DFT results

DD-RSH-CAM gives the Na(Al) defect in zinc blende AlAs (space group F-43m, No. 216) a ZPL position for electron capture by a center of charge -1 of 1.14 eV, a d_FC (electron capture, initial charge state -1) of 0.27 eV, a mean phonon energy ħω for electron capture at q = -1 of 33 meV, a lower bound on the electron–phonon coupling strength (Huang–Rhys S) for electron capture at defect charge -1 of 8.1, a classical electron capture barrier for charge state -1 of 0.71 eV and a PL peak position for radiative electron capture by the -1 charge state of 0.88 eV.
HISS gives interstitial oxygen in amorphous indium gallium zinc oxide (In:Ga:Zn = 2:1:2) (at a site where it rests at charge 0 as a peroxide ion, with O bonded to Zn at 2.10 Å, In at 2.20 Å, In at 2.21 Å, and O bonded to In at 2.28 Å, In at 2.41 Å, In at 2.51 Å) (remark: a learned potential made the glass; not checked against measurements, and a related check on crystals missed; a single hole may be bound too weakly; one site in one model) a (-1/0) defect level below the bottom of the conduction band of 0.45 eV, a (-2/-1) defect level below the bottom of the conduction band of 2.09 eV, a (-1/0) defect level above the top of the valence band of 2.85 eV and a (-2/-1) defect level above the top of the valence band of 1.21 eV.
rev-vdW-DF2//r2SCAN+rVV10 predicts that the reaction SiH4(g) → SiH3* + H* (dissociative adsorption) at the two atoms of one dimer (bare Si and bare Si) on otherwise bromine-terminated Si(001) 2x1 surface (in-plane supercell area 2.36 nm²) (remark: r2SCAN+rVV10 missed its lab check on barriers) has an E_a from the adsorbed state of 0.28 eV, an E_TS relative to separated reactants of -0.24 eV, a reverse activation energy of 1.91 eV and a maximum uphill energy along the reaction pathway, from any state to any later one of 0.28 eV.
HSE06 on r2SCAN geometries predicts that a Zn atom (bonded to 4 O at 1.91 to 2.06 Å) in amorphous mixed oxide of indium, gallium and zinc in the atomic proportions 4:2:3 (non-defective cell, melt-quench realization 2) (remark: such values missed their lab check; a learned potential made the glass) has a zinc-67 quadrupolar coupling C_Q of 25.7 MHz.